Computed values

At the GGA-PBEsol level, trigonal AsGa3N4 [P3m1] shows a volume of 12.4 Å³/atom.